Simulation summary

With r2SCAN meta-GGA, we obtain for AgCuAl2 (P-3m1) a calculated electronic band gap of 0.00 eV.
Calculations on Chevrel-phase LiMo6Se8 (under uniaxial strain of +3% in the [1-100] direction) with DFT (PBE) yield a calculated electronic band gap of 0.00 eV. As measured, unstrained LiMo6Se8 (R-3) has a band gap of 0 eV (a metal, no gap).